DFT results

| Formula | Case | Method | Remark | Quadrupole coupling C_Q of ¹⁷O [MHz] | Field-gradient asymmetry η |
|---|---|---|---|---|---|
| amorphous-phase InGaZnO4 | O atom (bonded to 1 Ga and 3 Zn at 1.87 to 2.19 Å), quenched structure 8, no defects | r2SCAN | such values missed their lab check; a learned potential made the glass | 3.43 | 0.34 |